DFT results

r²SCAN run on SrCu₂SiS₄ [I-42m] finished: lattice constant a = 6.208 Å, c-axis length = 8.194 Å, ρ_calc = 3.902 g/cc, nearest-neighbor distance averaged over all atoms = 2.294 Å; vs experiment: SrCu2SiS4 (phase not stated): density = 3.825 g/cm³ (X-ray density, trigonal)
r²SCAN run on Sn₄SiGe₅ [Imm2], -2% biaxial strain in the (010) plane finished: electronic DOS in a window of about ±0.2 eV centered on the Fermi energy = 0.060 states/eV per atom, strain energy per atom = 8.297 meV atom⁻¹, average in-plane stress (tensile positive) = -2.442 GPa
PET-MAD-S 1.6 (machine-learned potential) run on MgHgZn₃Se₅ [R3m] finished: cell volume per atom = 24.8 Å³/atom
PET-MAD-S 1.6 (machine-learned potential) run on Si₄C₃Ge [Pmm2], -1% biaxial strain in the (001) plane finished: cell volume per atom = 12.2 Å³/atom